We ran r2SCAN+rVV10 on the reaction Ta-O + HCl → Ta-Cl + H-O of one molecule with one Ta-O bond in amorphous phase of Ta2O5 (representative scissile bond of 1.87 Å, attacked Ta center 6-fold coordinated by O, departing O 2-fold by Ta with a bond angle of 135°) (remark: a learned potential made the glass) and found that its calculated Γ-point band gap of the cell before the molecule is introduced is 3.66 eV.

We ran PBE0-D3(BJ) on r2SCAN+rVV10 geometries on the reaction Ti-O + NH3 → Ti-NH2 + H-O of one molecule with one Ti-O bond in amorphous phase of SrTiO3 (at one 1.98 Å bond picked for a low transition state and for a low product, with the attacked Ti bonded to 5 O, and the leaving O to 3 Ti and 1 Sr at angles of 96°, 107° and 156° to the bond) (remark: a learned potential made the glass; the attacked bond doesn't fully break) and found that its calculated supercell bandgap at the Γ point in the transition state is 5.53 eV and its calculated Eg (supercell, Γ, product state) is 5.55 eV.

When the reaction Mg-O + HF → Mg-F + H-O of one molecule with one Mg-O bond in amorphous phase of CaMgSi2O6 (at one 1.9 Å bond in a linkage with Mg–O–Si angle 141°, chosen for a low saddle-point energy, nearest neighbours 4 O for the attacked Mg and 1 Si plus 1 Mg for the leaving O) is calculated with PBE0-D3(BJ) on r2SCAN+rVV10 geometries (remark: a learned potential made the glass), the calculated Γ-point band gap of the cell before the molecule is introduced is 6.69 eV.

When the reaction Hf-O + HBr → Hf-Br + H-O of one molecule with one Hf-O bond in amorphous phase of HfSiO4 (at one 1.99 Å bond in a linkage with Hf–O–Si angle 109°, chosen for a low saddle-point energy, nearest neighbours 5 O for the attacked Hf and 1 Si plus 1 Hf for the leaving O) is calculated with PBE0-D3(BJ) on r2SCAN+rVV10 geometries (remark: a learned potential made the glass; the attacked bond doesn't fully break), the calculated supercell bandgap at the Γ point in the transition state is 5.95 eV and the calculated Eg (supercell, Γ, product state) is 5.54 eV.

We ran PBE0-D3(BJ) on r2SCAN+rVV10 geometries on the reaction La-O + H2S → La-SH + H-O of one molecule with one La-O bond in amorphous phase of La2Si2O7 (breaking one 2.64 Å bond picked so that both TS and product lie low in energy, where the target La has 9 bonds to O and the outgoing O has 3 to La, the breaking one meeting the others at 95° and 138°) (remark: a learned potential made the glass) and found that its calculated Γ-point band gap of the cell before the molecule is introduced is 6.68 eV and its calculated HOMO–LUMO gap of the reactant-complex cell at Γ is 6.68 eV.

We ran PBE0-D3(BJ) on r2SCAN+rVV10 geometries on the reaction Nb-O + HF → Nb-F + H-O of one molecule with one Nb-O bond in amorphous phase of Nb2O5 (representative scissile bond of 1.83 Å, attacked Nb center 5-fold coordinated by O, departing O 2-fold by Nb with a bond angle of 136°) (remark: a learned potential made the glass; the attacked bond doesn't fully break; a higher saddle may lie on the way) and found that its calculated supercell bandgap at the Γ point in the transition state is 4.82 eV.

When the reaction Si-C + CH3OH → Si-OCH3 + H-C of one molecule with one Si-C bond in amorphous SiBCN with 8 at.% H (Si28B24N54C8H10 model) (one bond picked for low TS energy, r = 1.82 Å, attacked Si coordination: 3 N + 1 C, leaving C coordination: 1 B + 2 Si (106°, 133° to the bond)) is calculated with r2SCAN+rVV10 (remark: the glass is a bond-switching model; this glass's gap and easiest reactions may be those of defects), the calculated Γ-point band gap of the cell before the molecule is introduced is 2.50 eV and the calculated HOMO–LUMO gap of the reactant-complex cell at Γ is 2.51 eV.

When the reaction Ge-Se + H2O → Ge-OH + H-Se of one molecule with one Ge-Se bond in amorphous phase of GeSe2 (single 2.34 Å bond picked for low TS energy, attacked Ge 4-fold coordinated by Se, leaving Se 2-fold coordinated by Ge, bond angle at that Se 103°) is calculated with PBE0-D3(BJ) on r2SCAN+rVV10 geometries (remark: a learned potential made the glass), the calculated Γ-point band gap of the cell before the molecule is introduced is 2.39 eV, the calculated HOMO–LUMO gap of the reactant-complex cell at Γ is 2.35 eV and the calculated Eg (supercell, Γ, product state) is 2.34 eV.

When the reaction Si-N + HCl → Si-Cl + H-N of one molecule with one Si-N bond in amorphous phase of Hf2Si2O5N2 (for a single 1.7 Å bond selected for its low transition-state energy, attacked Si coordinated by 3 O and 1 N, leaving N by 2 Si and 2 Hf at 88°, 121° and 142° to that bond) is calculated with PBE0-D3(BJ) on r2SCAN+rVV10 geometries (remark: a learned potential made the glass; the attacked bond doesn't fully break), the calculated Eg (supercell, Γ, product state) is 5.05 eV.

We ran PBE0-D3(BJ) on r2SCAN+rVV10 geometries on the reaction Hf-O + H2S → Hf-SH + H-O of one molecule with one Hf-O bond in amorphous phase of HfO2 (one scissile bond of 2.12 Å selected for a low-lying transition state, with 7 O around the target Hf and 3 Hf around the leaving O, whose other bonds are at 103° and 141° to it) (remark: a learned potential made the glass) and found that its calculated Γ-point band gap of the cell before the molecule is introduced is 6.44 eV and its calculated HOMO–LUMO gap of the reactant-complex cell at Γ is 6.02 eV.

We ran PBE0-D3(BJ) on r2SCAN+rVV10 geometries on the reaction Ti-O + HCl → Ti-Cl + H-O of one molecule with one Ti-O bond in amorphous phase of TiO2 (one bond chosen as representative, 2.02 Å long, coordination 6 O at the attacked Ti and 3 Ti at the leaving O, angles to the bond at that O 101° and 138°) (remark: a learned potential made the glass; the molecule splits at another bond first; the attacked bond doesn't fully break) and found that its calculated Eg (supercell, Γ, product state) is 4.91 eV.